Computed values

Ba$_2$VO$_3$H (Immm) by DFT-HSE06 -> formation energy -2.35 eV/atom
NbV$_4$Rh (F$\bar{4}$3m) by PET-OMat-S (machine-learned potential) -> formation energy -0.04 eV/atom